Calculated properties

(101) surface of α-cristobalite SiO2 with a single-silanol density of 4.9 nm⁻², etch step (*O)3SiH + HF(g) + H2O(g) → (*O)2SiHF + *OH + H2O(g) (HF breaking the Si-O back bond, with H2O as the proton's relay), 1.63 nm² surface cell by r²SCAN+rVV10 -> E_HOMO − E_vac of the slab (after the step, any gaseous product desorbed) -7.89 eV, vacuum-aligned lowest unoccupied level of the product slab, free of gaseous products -1.34 eV, Δμ per cell along the outward normal (final minus initial surface, any gaseous product removed) 0.04 e Å